Task: estimate the anisotropic Eliashberg theory in r2SCAN result for Al2BCY6 (Fm-3m) (spin-orbit: if heavy).
Answer: superconducting transition temperature from anisotropic Eliashberg theory in r2SCAN, including any correction for spin-orbit coupling 2.2 K

Q: What does anisotropic Eliashberg theory in r2SCAN give for ZrTi3N3 (C2/m)?
A: The superconducting transition temperature from anisotropic Eliashberg theory in r2SCAN, including any correction for spin-orbit coupling is 1.8 K.

Q: What does anisotropic Eliashberg theory in r2SCAN give for N3YZr2 (P4/nmm) (spin-orbit: if heavy)?
A: The superconducting transition temperature from anisotropic Eliashberg theory in r2SCAN, including any correction for spin-orbit coupling is 13.2 K.

Q: What does anisotropic Eliashberg theory in r2SCAN give for SSe3Y4 (P4/mmm) (spin-orbit: if heavy)?
A: The superconducting transition temperature from anisotropic Eliashberg theory in r2SCAN, including any correction for spin-orbit coupling is 6.7 K.

Q: What does anisotropic Eliashberg theory in r2SCAN give for molybdenum triboride (R-3m)?
A: The superconducting transition temperature from anisotropic Eliashberg theory in r2SCAN, including any correction for spin-orbit coupling is 0.0 K.

Q: What does anisotropic Eliashberg theory in r2SCAN give for C2N2NbTi3 (P4/mmm) (spin-orbit: if heavy)?
A: The superconducting transition temperature from anisotropic Eliashberg theory in r2SCAN, including any correction for spin-orbit coupling is 9.0 K.

Task: estimate the anisotropic Eliashberg theory in r2SCAN result for N2NbZr4 (I4/mmm) (spin-orbit: if heavy).
Answer: superconducting transition temperature from anisotropic Eliashberg theory in r2SCAN, including any correction for spin-orbit coupling 11.8 K

Q: What does anisotropic Eliashberg theory in r2SCAN give for cobalt digermanide (Fm-3m) (spin-orbit: if heavy)?
A: The superconducting transition temperature from anisotropic Eliashberg theory in r2SCAN, including any correction for spin-orbit coupling is 2.2 K.